Calculated properties

According to rev-vdW-DF2, WSnSe<sub>4</sub> (space group P2/m) has a density of 7.136 g/cm^3, a mean nearest-neighbour (NN) spacing of 2.580 Å, an a-axis lattice constant of 5.799 Å, a cell length b of 3.586 Å, a cell length c of 6.929 Å and a β (conventional cell) of 93.11 degrees.

At the r2SCAN meta-GGA level, SnCd<sub>2</sub>SiO<sub>6</sub> (space group R3) shows a density of 6.684 g/cm^3, a mean nearest-neighbour (NN) spacing of 1.917 Å, an a-axis lattice constant of 5.211 Å, a cell length c of 14.82 Å and a ⟨d⟩ from the Cd site to its 6 NNs of 2.342 Å.